First-principles data

Task: estimate the r²SCAN result for SrMgIn3 [I-4m2] (r2SCAN structure).
Answer: ⟨v$_{F}$⟩ 9.42 ×10⁵ m/s